{"formula": "LuCd3", "sg": "Cmcm", "case": "relaxed using the r2SCAN functional, c the shortest axis and b the longest", "xc": "LAK", "G/A (ballistic) across (111) [×10¹⁵ S/m²]": 0.529}
{"formula": "zinc-blende Si0.5Ge0.5", "case": "H–O complex (H_i–O_i), an ordered alloy, charge +1, C1 symmetry, local vibrational mode: the highest of 5 found about its light atoms, mainly a stretch of O-H", "xc": "HSE06 at r2SCAN's lattice", "remark": "further local modes may be missing", "ω_harm (64-site cell, 1 k-point) [cm^-1]": 3494}
{"formula": "SiOCH, modeled as methylated amorphous SiO2 with 2.8 Si-CH3 and 1.4 OH per nm²", "case": "inhibitor layer of acetylacetone (enol) (bound by Hacac + OH* → C5H7O2* + H2O), A = 1.45 nm² per cell", "xc": "rev-vdW-DF2//r2SCAN+rVV10", "remark": "r2SCAN+rVV10 missed its lab check on layers' densities and losses; another form might fill its gaps; one patch of a glass that a learned potential made; the slab may have a lower form; this layer may not form", "saturation uptake per unit area, until sites run out or further molecules gain over 0.8 eV less than the first [molecules per nm²]": 0.7}
{"formula": "MoSi2", "sg": "I4/mmm", "case": "free-standing 0.91 nm thick (110) film, 4 atomic layers, 300 K, current along [1-10]", "xc": "RPBE on rescaled r2SCAN geometries", "remark": "not checked against measurements", "ballistic-limit G/W [G₀/nm]": 5.70, "ballistic Landauer conductance per cross-sectional area G/A [×10¹⁵ S/m²]": 0.483, "per-area ballistic conductance ratio (G/A)/(G/A)_bulk": 4.17, "relative conductivity σ/σ_bulk (constant-τ approximation, same τ for both)": 3.37}
{"formula": "gaseous AlMe(OMe)2⁻", "case": "doublet, anion of: dimethoxo(methyl)aluminium", "xc": "ωB97X-D3(BJ)", "remark": "the ion is at best metastable", "energy of zero-point vibrations [eV]": 3.202}
{"formula": "first transition state in the aqueous cleavage of the Si-O bond of Si(CH3)(OH)2-OSiH3 (a cluster model of a low-k organosilicate) by HF with acetic acid", "case": "3 further explicit waters, etchant at 1 mol/L, its parts already together, associative path; at this point: Si-F forms", "xc": "ωB97M-V/SMD//B3LYP-D4", "Si(central)–O(leaving) Wiberg index": 0.61, "IAO charge on the central Si atom [e]": 1.81, "IAO partial charge of the leaving oxygen atom [e]": -1.02, "Wiberg index for the partially formed Si-F bond": 0.21}
{"formula": "gas-phase reaction PH2(SiMe3) → PH2 + SiMe3", "xc": "PBE0-D3(BJ)", "bond dissociation enthalpy (BDE) at 298 K [kJ/mol]": 307.6, "entropy change of the reaction at 298 K and 1 bar [J/(mol K)]": 158}
{"formula": "perovskite BaTiO3 with 2 Ga substituting for Ti and 1 O vacancy per 8 formula units", "case": "lowest arrangement found, stress-free, space group P4mm, pseudocubic axes a ≤ b ≤ c, single domain at 0 K and fixed strain", "xc": "LDA", "remark": "the same calculation in r2SCAN+rVV10 missed its lab check; functionals disagree over twofold along one direction; the cell is polar, so this may be a frozen ferroelectric's response", "average static dielectric constant": 113, "static dielectric tensor component εaa": 152, "static relative permittivity along the b axis": 152, "εc(0)": 33.8}
{"formula": "freestanding (001)-oriented tetragonal ZrO2 (P42/nmc) thin film with a thickness of 6 cation layers", "case": "indexed with a = 3.6 Å, b = 3.6 Å, c = 5.2 Å, coverage of 1 NH3 per 26 Å² on each surface", "xc": "one-shot HSE06 on r2SCAN+rVV10 orbitals and geometries", "remark": "not checked against measurements; the film left that phase as it relaxed, and what it became depends on the search", "surface excess energy per unit area relative to the parent crystal and gaseous NH3 at 0 K, averaged over both sides [J/m²]": 0.719, "formation energy relative to monoclinic P21/c bulk and gas-phase NH3 at 0 K [meV per cation]": 290.0, "energy of adsorption on the initially bare film, per NH3 (negative when energetically favoured) [eV]": -0.887}
{"formula": "Rh", "sg": "Fm-3m", "case": "interstitial C, in the lowest form on its migration path", "xc": "GGA-PBEsol", "remark": "this method missed its lab check", "principal value of the isotropic elastic dipole tensor, P (positive = expansive) [eV]": 14.5}
{"formula": "fluorite AuAl2(110) under a thin melt-quenched SiO2 layer", "case": "layer atom density 39 per nm², sample mean (N = 2), simulation cell area 153 Å²", "xc": "r²SCAN", "remark": "a learned potential made the layer; the bare face reconstructs in this cell", "average interfacial Al-O bond length (added atoms to substrate) [Å]": 1.87, "average interfacial Al-Si bond length (added atoms to substrate) [Å]": 2.67, "average interfacial Au-Si bond length (added atoms to substrate) [Å]": 2.46}
{"formula": "wurtzite Al0.83Sc0.17N alloyed with Y at 16.7% of the cation sites", "case": "unstressed, disorder represented by a single Al32Sc8Y8N48 quasirandom cell", "xc": "r²SCAN", "static dielectric constant perpendicular to c at fixed strain": 10.06, "ε33^S (static)": 13.01}
{"formula": "Sr2N", "sg": "R-3m", "case": "after r2SCAN structural relaxation", "xc": "LAK + Boltzmann transport with a constant mean free path", "remark": "the same calculation in r2SCAN missed its lab check; without dispersion, so weakly bound layers or chains may lie too far apart; so anisotropic that a polycrystal's value can lie far from the mean", "apparent carrier concentration from the magnitude of the mean Hall coefficient at 295 K [×10²² cm⁻³]": 1.57, "Hall mobility μH at 295 K per nanometer of mean free path [cm²/Vs]": 1.06}
{"formula": "Zr2Be17", "sg": "R-3m", "case": "after r2SCAN structural relaxation", "xc": "LAK", "average carrier speed at the Fermi level [×10⁵ m/s]": 6.73}
{"formula": "Ta2Si", "sg": "I4/mcm", "xc": "r2SCAN + SOC + Boltzmann transport", "remark": "the same calculation in r2SCAN missed its lab check", "a-axis electron mean free path at 295 K, ρλ/ρph [nm]": 5.75, "electron mean free path in the c direction at 295 K, as the ρλ product over the electron-phonon resistivity [nm]": 6.62, "current-weighted electron mean free path along the a axis at 295 K [nm]": 6.38, "current-weighted electron mean free path along the c axis at 295 K [nm]": 7.29}
{"formula": "gaseous Te2⁺", "case": "doublet, cation of: ditellurium", "xc": "ωB97X-D3(BJ)", "Hirshfeld (stockholder) charge of each Te atom [e]": 0.50, "minimum Hirshfeld atomic spin population ρs(Te)": 0.24, "highest Te Hirshfeld spin population": 0.76}
{"formula": "tetragonal SrTiO3", "sg": "I4/mcm", "case": "Sr vacancy, charge -2, atom: Sr with 12 O at 2.66 to 2.90 Å, 3.9 Å from the defect", "xc": "r2SCAN ΔSCF", "remark": "such values missed their lab check, which had only other elements", "Sr 3d binding energy shift with respect to the pristine bulk [eV]": 0.12, "initial-state contribution to the Sr 3d core-level shift relative to the perfect crystal [eV]": 0.12, "final-state contribution to the Sr 3d core-level shift relative to the perfect crystal [eV]": 0.00}
{"formula": "2×1-reconstructed Si(100) slab with both atoms of every dimer singly Cl-terminated", "case": "surface Si atom (bonded to Cl and Si, and to 2 F of the adsorbate; level with the adsorbate-free surface's top heavy atom) beside reacted NF3 (split into N (on Si) and 3 × F (on Si)), adsorbed at an areal density of 0.85/nm²", "xc": "r2SCAN ΔSCF on r2SCAN+rVV10 geometries", "remark": "other products may be lower", "Si 2p3/2 core-level binding energy (CLBE, from the surface's pre-adsorption vacuum level, aligned to one measured peak) [eV]": 108.19, "Si 2p3/2 BE shift from the substrate signal [eV]": 3.26, "ΔBE_initial(Si 2p3/2) vs. substrate peak [eV]": 1.71, "Si 2p3/2 core-level shift from the substrate line (final-state part only) [eV]": 1.55}
{"formula": "neutral Na atom interacting with a neutral Ag atom in vacuum", "case": "spin-polarized (unrestricted), lowest state found", "xc": "scalar-relativistic r2SCAN", "expectation value of the total spin-squared operator S² at r = 0.5 Å": 2.08, "expectation value of the total spin-squared operator S² at r = 0.6 Å": 2.02, "expectation value of the total spin-squared operator S² at r = 0.7 Å": 2.07, "expectation value of the total spin-squared operator S² at r = 0.8 Å": 2.05, "expectation value of the total spin-squared operator S² at r = 0.9 Å": 2.02, "expectation value of the total spin-squared operator S² at r = 1 Å": 2.00}
{"formula": "reaction Ru(C6H6)(tmm)* + O* → Ru(C6H6)* + CH2C(CH2)CH2O* on Ru(0001)", "case": "tmm: trimethylenemethane", "xc": "optB88-vdW//rev-vdW-DF2", "remark": "this method puts whole depositions too far uphill", "reaction energy with each species adsorbed separately [eV]": -1.51}
{"formula": "a-InGaZnO4", "case": "H atom (neighbours Zn at 1.71 Å (which has 4 O), In at 1.86 Å (5 O); nearest O at 2.43 and 2.66 Å) at interstitial H (charge -1; as H on metal; nearest metals Zn at 1.7 Å, In at 1.9 Å, Zn at 2.6 Å, Zn at 3.4 Å and Ga at 3.4 Å)", "xc": "r²SCAN", "remark": "such values missed their lab check, which had only other elements; a learned potential made the glass; usually not the lowest form at this charge", "C_Q (e²qQ/h) of ²H [MHz]": 0.079, "EFG asymmetry parameter η": 0.06}
{"formula": "the gas-phase dissociative ionization e⁻ + AlHFCl → AlHF + Cl⁺ + 2 e⁻", "xc": "ωB97M-V//ωB97X-D3(BJ)", "remark": "not checked against measurements", "thermodynamic threshold energy at 0 K [eV]": 18.14}
{"formula": "reaction Al(SH)3(g) + e⁻ → Al(SH)2(g) + SH⁺(g) + 2e⁻", "xc": "B2GP-PLYP-D3(BJ)//ωB97X-D3(BJ)", "remark": "not checked against measurements", "thermodynamic threshold energy at 0 K [eV]": 14.19}
{"formula": "a-InGaZnO (In:Ga:Zn = 5:1:6)", "case": "O atom (bonded to 1 In, 1 Ga and 1 Zn at 1.82 to 2.12 Å), sample 4, generated by quenching, no defect introduced", "xc": "HSE06 on r2SCAN geometries", "remark": "such values missed their lab check; a learned potential made the glass", "C_Q(¹⁷O) [MHz]": 5.17}